First-principles data

| Compound | Space group | Functional | Result |
|---|---|---|---|
| MgAgAu4Al2 | #166 | r2SCAN meta-GGA | electrons per atom (filled shells, Ag 4d) 9.8; band centre from the Fermi level (filled shells, Ag 4d) -5.05 eV; electrons per atom (filled shells, Au 5d) 9.7; band centre from the Fermi level (filled shells, Au 5d) -5.38 eV; electrons per atom (filled shells, Al 3p) 2.7; band centre from the Fermi level (filled shells, Al 3p) -4.16 eV |
| CsTl2CeCl6 | #14 | r2SCAN+U | electrons per atom (filled shells, Cs 5p) 6.0; band centre from the valence band top (filled shells, Cs 5p) -8.03 eV; electrons per atom (filled shells, Tl 6s) 1.9; band centre from the valence band top (filled shells, Tl 6s) -4.36 eV; electrons per atom (filled shells, Tl 6p) 0.7; electrons per atom (filled shells, Ce 5d) 1.5 |
| C28H32B2N8O2S4U | #2 | r2SCAN+rVV10 | electrons per atom (filled shells, U 5f) 2.7; band centre from the valence band top (filled shells, U 5f) -2.45 eV; electrons per atom (filled shells, B 2p) 1.9; band centre from the valence band top (filled shells, B 2p) -4.11 eV; electrons per atom (filled shells, C 2p) 2.8; band centre from the valence band top (filled shells, C 2p) -5.10 eV |
| Ca6Sb2PS | P21/c | r2SCAN+rVV10 | electrons per atom (filled shells, S 3p) 5.4; band centre from the Fermi level (filled shells, S 3p) -4.77 eV |